Calculated properties

Crystal & Symmetry & System & Functional & Remark & Result \\
\hline
gas-phase reaction Mo(MeCp)(CO)(NO) + SiH3NHSiH3 → MoH(N(SiH3)2)(MeCp)(CO)(NO) & - & second reactant: a molecular model of an imide bridge; surface modeled: silicon nitride & ωB97X-D3(BJ) & - & activation entropy at 298 K and 1 bar (from separated reactants, singlet path) -200.0 J/(mol K); zero-point contribution to the activation enthalpy (from separated reactants, singlet path) -4.8 kJ/mol \\
Zn(C$_2$H$_5$)$_2$* dissociation into Zn(C$_2$H$_5$)* and C$_2$H$_5$* on Zn-precovered Ru(0001) (15.7 Zn/nm²) & - & supercell area of 1.02 nm² & optB88-vdW//rev-vdW-DF2 & the same calculation in rev-vdW-DF2 missed its lab check on clean surfaces' barriers; the clean surface's value is doubtful & energy of the transition state less that on the clean surface, both relative to the gas 0.83 eV \\
amorphous InGaO_x (In/Ga = 3/1) & - & O atom (bonded to 2 In and 1 Ga; to 2 In and 2 Ga without the defect; 1.54 Å from the defect) at interstitial H (charge -1; as a hydroxyl; nearest metals Ga at 2.3 Å, In at 2.4 Å, Ga at 2.6 Å, In at 2.6 Å and In at 3.4 Å) & DFT (r2SCAN) & not checked against measurements; a learned potential made the glass; it may ionize in a larger cell; metals trap two of the electrons, and in HSE06 such forms are almost never as stable as charge +1; without the cell's charged background, about 0.2 eV higher per unit of positive charge; with the core hole its sign may differ & initial-state O 1s binding-energy shift (relative to its element's mean in the defect-free film) -0.38 eV; initial-state O 1s binding-energy shift (relative to the same atom without the defect) -0.16 eV \\
MgO (magnesium monoxide) & #225 & interstitial H atom (H$_\text{i}$), M$_{tot}$ = 0 μ_B at q = +1, M$_{tot}$ = 1 μ_B at q = 0 & HISS & one charge is never the lowest (negative U); such values missed their lab check & vertical photoionization energy (electron release from charge 0) 5.93 eV; vertical emission energy if radiative (hole capture at charge 0) 1.88 eV \\
gas-phase oxygen transfer Mo(EtCp)2 + N2O → MoO(EtCp)2 + N2 & - & - & PW6B95-D3(BJ)//ωB97X-D3(BJ) & the same calculation in ωB97M-V missed its lab check on activation energies; a far lower saddle may exist & activation enthalpy at 298 K (from separated reactants, singlet path) -83.3 kJ/mol \\
Sn-doped MgZnO$_2$ (Pmc2₁), 12.5% Sn_Zn, 2.6×10²¹ cm⁻³ & - & non-SOC calculation, ordered alloy host at its undoped r2SCAN lattice constants, periodic neutral impurity array & DFT (r2SCAN) & not checked against measurements; the host is distorted throughout the cell; the conduction band edge is ill-defined & shift on doping of the lowest level into which the conduction band edge splits -1.655 eV; spectral weight of the lowest level into which the conduction band edge splits 44 %; shift on doping of the second-lowest level into which the conduction band edge splits 1.088 eV; spectral weight of the second-lowest level into which the conduction band edge splits 48 % \\
Si$_2$H$_6$* → 2 SiH$_3$* on Cl-precovered Rh(211) (5.6 Cl/nm²) & - & supercell area of 1.07 nm² & harmonic transition-state theory on rev-vdW-DF2 & this method missed its lab check on clean surfaces' barriers; the path may rise further; any barrier to entering the layer is left out; only an estimate, as no saddle converged & log10 of the reaction probability per collision from the gas (300 °C, if the layer doesn't block it) -1.2 \\
InAl3P4 & P-43m & Pt on In's site, an ordered alloy, with the pure elements as reservoirs & rev-vdW-DF2 with HSE06 band edges & not checked against measurements & formation energy with Fermi level in mid gap 1.62 eV; most stable charge with Fermi level in mid gap 0.00 e \\
wurtzite-structure Zn$_{0.67}$Mg$_{0.33}$O with 4.17% cation-site occupancy by cerium and 4.17% charge-compensating metal-site vacancies & - & 0 GPa, one Zn$_{28}$Mg$_{16}$Ce$_2$O$_{48}$ quasirandom supercell, lowest of the unconstrained ferroelectric switching paths found, 48 formula units & DFT (LDA) & not checked against measurements & switching barrier 28.4 meV per formula unit \\
free-standing 1T-HfS$_2$ monolayer with an Co interstitial inside the layer & - & - & rev-vdW-DF2 & the same atoms are lower as another defect; not checked against measurements & binding energy of the free neutral atom to the sheet (positive if bound) 3.93 eV \\
cubic scandium sesquioxide & - & N–Mg complex (N$_\text{O}$–Mg$_\text{Sc}$), ground-state configuration in each charge state & DFT (r2SCAN) & the supercell may bias an open shell's anisotropy; not checked against measurements & lowest principal value of the elastic dipole (positive if it expands the crystal) (charge +1, Fermi level at the valence band top) -5.1 eV; middle principal value of the elastic dipole (positive if it expands the crystal) (charge +1, Fermi level at the valence band top) 4.0 eV; highest principal value of the elastic dipole (positive if it expands the crystal) (charge +1, Fermi level at the valence band top) 5.8 eV \\
a-In–Ga–Zn–O with cation ratio In:Ga:Zn = 3:1:1 & - & Zn atom (bonded to 4 O; 2.29 Å from the defect) at interstitial H (charge +1; as a hydroxyl; nearest metals Zn at 2.3 Å, In at 2.6 Å, In at 2.6 Å, In at 2.6 Å and In at 3.0 Å) & DFT (r2SCAN) & such values missed their lab check; a learned potential made the glass; the structure isn't a minimum in HSE06; includes a lasting rearrangement of the glass & quadrupole coupling C_Q of ⁶⁷Zn 17.3 MHz; field-gradient asymmetry η 0.72 \\